{"formula": "Lu5OSn3", "sg": "I4/mcm, #140", "xc": "r2SCAN", "Lu 5d PDOS per atom integrated over occupied states": 2.0, "occupied Lu 5d band center relative to the Fermi level [eV]": -2.87, "Lu 4f PDOS per atom integrated over occupied states": 14, "occupied Lu 4f band center relative to the Fermi level [eV]": -5.50, "Sn 5s PDOS per atom integrated over occupied states": 1.3, "occupied Sn 5s band center relative to the Fermi level [eV]": -7.89}
{"formula": "Au2Ga2Zn", "sg": "P63/mmc, #194", "xc": "r2SCAN", "enthalpy of formation [eV/atom]": -0.2}
{"formula": "FrScPuSe5", "sg": "Cmcm", "xc": "r2SCAN+rVV10", "computed band gap [eV]": 0.4}
{"formula": "IrMg3Y3Zn2", "sg": "P-62m, #189", "xc": "r2SCAN", "real relative permittivity (n² − k²) at 633 nm": -5.7, "Im(ε) at 633 nm": 13}
{"formula": "AgCl4KTl", "sg": "Cmcm, #63", "xc": "r2SCAN+rVV10", "interband imaginary permittivity ε″ at 3 eV": 0.62, "interband imaginary permittivity ε″ at 5 eV": 1.8}
{"formula": "S2Te4Zr3", "sg": "P3m1, #156", "xc": "r2SCAN+rVV10", "K_0 [GPa]": 30}
{"formula": "AgInSn2", "sg": "R3m, #160", "xc": "r2SCAN", "mean atoms-in-molecules (AIM) charge on Ag [e]": -0.32, "mean atoms-in-molecules (AIM) charge on In [e]": 0.19, "mean atoms-in-molecules (AIM) charge on Sn [e]": 0.07}
{"formula": "CaNa2O4Ru", "sg": "Imma, #74", "xc": "r2SCAN", "electron effective mass m* [m₀]": 5.60}
{"formula": "C9H12ClN3O4", "sg": "P-1, #2", "xc": "HSE06", "computed band gap [eV]": 3.2}
{"formula": "FeGeRuV", "sg": "F-43m, #216", "xc": "r2SCAN", "G-modulus [GPa]": 76.4, "Young's modulus of elasticity [GPa]": 205, "Poisson's ratio": 0.34, "density ρ [g/cm^3]": 9.06, "bulk modulus [GPa]": 212, "universal anisotropy index A^U": 0.91}
{"formula": "C10H11N3O2", "sg": "P-1, #2", "xc": "r2SCAN+rVV10", "average volume of carbon atoms by Bader partitioning [Å³]": 10.3, "average volume of hydrogen atoms by Bader partitioning [Å³]": 6.2, "average volume of oxygen atoms by Bader partitioning [Å³]": 14.7, "average volume of nitrogen atoms by Bader partitioning [Å³]": 11.1}
{"formula": "Na2CdSnS4", "sg": "I-4", "case": "119Sn Mössbauer spectrum", "xc": "r2SCAN+rVV10", "isomer shift at Sn nuclei (CaSnO3 or SnO2 standard) [mm/s]": 1.26, "Sn quadrupole splitting [mm/s]": -0.47, "electric field gradient V_zz at Sn [×10²¹ V/m²]": 5.68, "quadrupole asymmetry parameter for tin": 0.00}